compound; symmetry; system; functional; remark; result
orthorhombic Hf₃MoCN₃; Amm2, No. 38; -; MACE-MPA-0 (machine-learned potential); -; lowest ω_opt(Γ) (< 0 if imaginary) 76.17 1/cm
triclinic AuInTe₂; P1, No. 1; -; LDA; doubtful: it includes the strain energy of another functional's geometry; formation energy per atom -0.09 eV per atom
monoclinic CaNi₃ZnAl; P2/m, No. 10; uniaxial [100] strain of -1%; PBEsol; -; theoretical VBM–CBM gap 0.00 eV
orthorhombic YSc₆GaN₈; Cmmm, No. 65; -; r2SCAN; -; effective mass of electrons 0.28 m0
cubic IrPdCuGa; F-43m, No. 216; +2% (001) biaxial strain, out-of-plane dimension fixed; HSE06; -; theoretical VBM–CBM gap 0.00 eV
trigonal K₂H₂I₃Br; P3m1, No. 156; -; PBEsol; -; effective mass of electrons 0.45 m0
tetragonal SrZnW₂O₈; I-4, No. 82; -; PBEsol; -; "lowest ω_opt(Γ) (< 0 if imaginary) -80.38 1/cm; orientationally averaged electronic relative permittivity εr,∞ 4.433; long-wavelength refractive index n∞ averaged over polarisation directions 2.106; birefringence Δn (ne − no) 0.013"
orthorhombic Ag₃Si; Cmmm, No. 65; -; LDA; -; V/N 15.7 Å³/atom